Computed values

We ran r2SCAN+rVV10 on monoclinic C15H12Cl2N2O3 (Cc) and found that its electron effective mass is 2.10 m0.
When triclinic Cu3(P2O7)2 (P-1) is calculated with r2SCAN meta-GGA, the electron effective mass is 6.10 m0.
When trigonal NaCdVCl6 (P-31c) is calculated with r2SCAN+U+rVV10, the electron effective mass is 11.00 m0.
We ran r2SCAN+U on Ba2HoUO6 (I4/m) and found that its electron effective mass is 3.40 m0.
When trigonal Sr2(BO3)Br (P-3m1) is calculated with r2SCAN meta-GGA, the electron effective mass is 0.50 m0.
When rhombohedral BiSb3Te6 (R-3m) is calculated with HSE06 with spin–orbit coupling, the electron effective mass is 0.14 m0.
We ran r2SCAN meta-GGA on orthorhombic CeRhSi (Pnma) and found that its electron effective mass is 2.20 m0.
When orthorhombic Ra(H2PO2)2 (Ccce) is calculated with r2SCAN+rVV10, the electron effective mass is 0.65 m0.
When rhombohedral Lu2NiGeO6 (R-3) is calculated with r2SCAN+U, the electron effective mass is 4.00 m0.
We ran r2SCAN meta-GGA on monoclinic TlAc2PuO8 (P2/m) and found that its electron effective mass is 26.00 m0.
When orthorhombic Rb4Ag2SbAs (Amm2) is calculated with r2SCAN+rVV10, the electron effective mass is 0.43 m0.
When trirutile Cr2TeO6 is calculated with r2SCAN+U, the electron effective mass is 1.20 m0.
When monoclinic Rb2In2SnO6 (C2/m) is calculated with r2SCAN meta-GGA, the electron effective mass is 0.34 m0.
We ran r2SCAN+rVV10 on triclinic C9H12N4O4S (P-1) and found that its electron effective mass is 6.90 m0.
We ran r2SCAN meta-GGA on triclinic NbSbO4 (P-1) and found that its electron effective mass is 3.50 m0.
We ran r2SCAN+rVV10 on orthorhombic BaGdAuSe3 (Cmcm) and found that its electron effective mass is 1.10 m0.